First-principles data

Ta-Zn-Al compound TaZn₂Al in P4/mmm, no. 123
functional: r2SCAN
DOS(E_F) (with SOC): 0.20 per eV per atom
SOC-corrected cohesive energy: 3.72 eV atom⁻¹

scandium molybdenum copper carbide Sc₂Mo₄Cu₃C₃ in C2/c, no. 15
functional: r2SCAN
average Sc Bader charge: 1.63 e
average Mo Bader charge: 0.84 e
average Cu Bader charge: -0.62 e
average C Bader charge: -1.59 e